Simulation summary

According to PBEsol, the Ca-Pd-Au compound CaPd3Au2 (#191) has a bulk modulus of 130 GPa.